At the HSE06 ΔSCF on r2SCAN+rVV10 geometries level, a surface Hf atom (bonded to 3 O and 4 F, and to C of the adsorbate; 2.2 Å below the adsorbate-free surface's top heavy atom) beside intact adsorbed AlEt3 on fluorinated m-HfO2(-111) slab with 18.3 F atoms per nm² of surface (areal coverage of 0.76 per square nanometer) (remark: its lab check passed, but had no case like this; the surface is metastable, as it has a lower form; partly dissociated, with a bond stretched by over 18%; a bond of the surface opens; less sure, as electrons probably drifted into a level that the hole pulls down; less sure for a transition metal in a compound) shows an EB(Hf 4f7/2) − EB(substrate Hf 4f7/2) of 0.54 eV.
At the DFT (r2SCAN) level, Li diffusion by exchange with a vacancy in Ta2C (tantalum carbide) (P-3m1, no. 164) (substituting for Ta, as a complex with a vacant Ta site) (remark: not checked against measurements) shows a vacancy–solute binding energy, positive for attraction of 1.03 eV.
According to DFT (r2SCAN), an interstitial He atom (He_i) in IrO2 (iridium oxide) (P42/mnm, no. 136) (most favorable position, He surrounded by 6 O and 2 Ir atoms) has a net Bader charge of helium of -0.04 e and a volume of the He atom's Bader basin of 4.3 Å³.
At the harmonic transition-state theory on r2SCAN+rVV10//rev-vdW-DF2 level, the reaction Ir(C2H4)2(acac)* → Ir(CH3C(O)CC(CH3)O)(C2H4)2* + H* on Ir(111) precovered with 6.2 CH3 per nm² (1.61 nm² cell, acac: acetylacetonate) (remark: the same calculation in rev-vdW-DF2 missed its lab check on clean surfaces' barriers; may be too fast, as any rise to the separated fragments isn't counted) shows a log₁₀ of the forward rate constant kf (s⁻¹) at 200 °C of 3.4, a log₁₀ of the forward rate constant kf (s⁻¹) at 300 °C of 4.6, a log₁₀ of the forward rate constant kf (s⁻¹) at 400 °C of 5.5 and a decadic logarithm of the reactive sticking coefficient at 300 °C in the absence of blocking by the layer of -6.6.
At the rev-vdW-DF2 level, CH2C on Al/Cu-terminated η2-CuAl(001) (axis setting b < c < a) shows a nearest-neighbour C_ads–Al_surf distance of 2.03 angstrom, a r(C–C) within the adsorbate of 1.34 angstrom and an intramolecular C–H bond length of the adsorbed species of 1.10 angstrom.
At the DFT (r2SCAN) level, an extra Sn atom in amorphous SiO2 with one OH group to six Si (charge 0, mean over cells' lowest sites) (remark: this method missed its lab check; the glass is a bond-switching model) shows a nearest-neighbour distance from Sn of 1.87 angstrom.
At the DD-r2SCAN level, Ta substituting for Hf (Ta_Hf) in ordered Hf0.5Zr0.5O2 (Pc, no. 7) (total magnetization (μB): 0 for q = +1, 1 for q = 0) (remark: the carrier changes its orbital on the way; from an extrapolated curve; such barriers missed their lab check, and real ones can be far lower) shows a classical activation energy for electron capture at charge +1, from the CC diagram of 0.05 eV.
At the rev-vdW-DF2 level, the band of the O-H stretch of weakly hydrogen-bonded OH bonded to Mo and Si (2 modes per cell) at the reacting site after the step O-H* + MoO2Cl2 → O-MoO2Cl* + HCl on 4H-SiC(0001), with one OH on each top Si atom (1.0 nm² cell) (remark: an idealized termination; the product may have lower forms) shows a harmonic vibrational frequency (intensity-weighted average) of 3431 cm-1.
According to hybrid DFT (HSE06), Si on Al's site next to interstitial O in alpha-Al2O3 (R-3c) (charge 0, spin 1/2, about C1 symmetry, nucleus: Al with 6 O at 1.83 to 2.06 Å, 2.31 Å from the atom with the most spin) (remark: this charge is never the stable one; the isotropic part lacks core polarization) has an isotropic hyperfine parameter a for ²⁷Al of -20.1 MHz and a b(²⁷Al) = (A∥ − A_iso)/2 of 0.85 MHz.
At the LAK on r2SCAN geometries level, an O atom (bonded to 1 Ga and 3 Zn; 3.73 Å from the defect) at an O vacancy holding two H (charge +2; as one H on metal and a hydroxyl; the missing O was bonded to 2 Ga and 1 Zn; nearest metals Ga at 1.8 Å, Ga at 1.9 Å, Zn at 2.6 Å, Ga at 2.9 Å and Ga at 3.7 Å) in a-InGaZnO (In:Ga:Zn = 1:4:1) (remark: such values missed their lab check; a learned potential made the glass) shows a ¹⁷O quadrupole coupling C_Q (eQV_zz/h) of 2.17 MHz.
At the DFT (r2SCAN) level, Fe_Ga with added H near the a-HfO2/a-InGaZnO4 interface (z = 2.9 Å into amorphous InGaZnO4, with z = 0 at interface 1) (remark: one site in one model; this method missed its lab check) shows an O-H bond length, charge state +1 of 0.983 angstrom, a harmonic O–H stretching wavenumber in charge state +1 of 3383 cm-1, an O-H stretching-mode wavenumber including anharmonicity, charge state +1 of 3113 cm-1, an O-D stretch frequency in the harmonic approximation, charge state +1 of 2463 cm-1 and an O-D local vibrational mode (LVM) frequency with anharmonic correction, charge state +1 of 2321 cm-1.
According to rev-vdW-DF2, the reaction Ta(NH2)(Cp)* → Ta(NH2)* + (Cp)* on N-terminated ε-TaN(10-11) (remark: this method missed its lab check; the saddle has no imaginary mode on a rigid slab; the surface itself rearranges) has an activation energy (Ea) relative to the adsorbed reactant state of 2.39 eV.
According to TASK, an O vacancy with added H near the interface of amorphous HfO2 on monolayer MoS2 (1.1 Å into the amorphous HfO2 from interface 1) (remark: one site in one model; one charge is only metastable; includes a wider rearrangement of the stack; its depth differs with its charge; the same calculation in HSE06 missed its lab check) has a defect level (+1/-2) above the valence band edge of monolayer MoS2 of 2.28 eV, a defect level (-1/-2) above the valence band edge of monolayer MoS2 of 2.34 eV and a defect level (-2/-3) above the valence band edge of monolayer MoS2 of 2.71 eV.
At the DD-r2SCAN level, Pd on Ga's site in CuAu-I ordered InGaAs2 (P-4m2) (net spin 1 μB at charge 0 and 0 μB at charge -1) (remark: such barriers missed their lab check, and real ones can be far lower) shows a classical activation energy for electron capture at charge 0, from the CC diagram of 0.03 eV, a Marcus activation energy for electron capture by the defect in charge state 0 of 0.01 eV and a nonradiative hole capture barrier in the Marcus approximation, charge state -1 before capture of 0.18 eV.
According to r2SCAN+rVV10, a single Ge adatom on Si(111), with one Cl on each top Si atom (remark: may depend on the cell and k-mesh) has a d_min(adatom–Cl) at the saddle point of the lowest-energy hopping path of 2.45 angstrom, a vertical distance above the clean surface's outermost atom at the saddle of the minimum-barrier hop of 1.26 angstrom and a magnitude of the adatom's Hirshfeld spin moment at the transition state of the lowest-barrier hop of 0.76 μ_B.
According to ωB97M-V/C-PCM//B3LYP-D4, the Si-H cleavage reaction between the HF2⁻ anion and SiGeSn in aqueous media (cluster model: Si(SiH3)(SnH3)(OH)-H) (1 M etchant, 3 more waters treated explicitly, associative channel) (remark: this method missed its lab check) has a Gibbs free energy of the reactant complex relative to the separated reactants at 25 °C of 23.4 kJ mol⁻¹, a Gibbs free energy of the first transition state (Si-F bond formation) relative to the separated reactants at 25 °C of 58.7 kJ mol⁻¹, a Gibbs free energy change for forming the intermediate adduct from the separated reactants at 25 °C of 10.5 kJ mol⁻¹, a ΔG(separated reactants → TS2) for Si–H bond cleavage with transfer of H at 25 °C of 53.1 kJ mol⁻¹ and a Gibbs energy ΔG of the post-reactive complex relative to the reactants at infinite separation (25 °C) of -57.5 kJ mol⁻¹.